{"compound": "wurtzite-kesterite Ag2ZnSiS4", "system": "substitutional Hg on the Zn site, 1 in 4", "method": "r2SCAN+D3(BJ)", "remark": "doubtful: it includes the strain energy of another functional's geometry", "energy of substitution [eV]": 1.6}